First-principles data

* monolayer MoSi2N4 on Bi(01-12): r²SCAN+rVV10 with HSE06 band edges (remark: this method failed a lab check: a barrier's change between two contacts, against spectra) n-type SBH 0.396 eV, p-type SBH 1.981 eV
* GaN(11−20) covered by Cr(110): r²SCAN+rVV10 with HSE06 band edges n-type SBH 0.94 eV; vs experiment: Cr on GaN: Schottky barrier for electrons 0.39 eV (film, as-grown surface)
* NiB(010) [Cmcm] contact on Hg3S2Cl2(100) [I213]: r²SCAN+rVV10 with HSE06 band edges (remark: this method failed a lab check: a barrier's change between two metals on one substrate) n-type SBH 0.74 eV, p-type SBH 2.34 eV
* amorphous Ga0.9Sc0.1O1.5 on 4H-SiC: r²SCAN with hybrid band edges (remark: a learned potential made the glass; this method failed a lab check: barrier for electrons) conduction band offset (CBO, barrier for electrons) -0.804 eV
* Rh(110) [Fm-3m] contact on InGaN2(100) [Pmc21] [wurtzite (11-20)]: r²SCAN+rVV10 with HSE06 band edges (remark: this method failed a lab check: a barrier's change between two metals on one substrate) n-type SBH 0.07 eV, p-type SBH 1.53 eV
* YPt2 in contact with c-BN(110): r²SCAN with HSE06 band edges (remark: this method failed its lab check) n-type SBH 2.90 eV, p-type SBH 2.89 eV
* TiGe2(010) [Fddd] contact on GeS(100) [Pnma]: r²SCAN+rVV10 with HSE06 band edges (remark: this method failed a lab check: a barrier's change between two metals on one substrate) n-type SBH 0.37 eV, p-type SBH 1.32 eV
* IrSn2 in contact with InAs(110): r²SCAN with HSE06 band edges (remark: this method failed its lab check) n-type SBH -0.31 eV, p-type SBH 0.56 eV